monoclinic ordered Hf0.8Zr0.2S2 in C2/m, monoclinic / GGA-PBEsol / calculated electronic band gap: 0.00 eV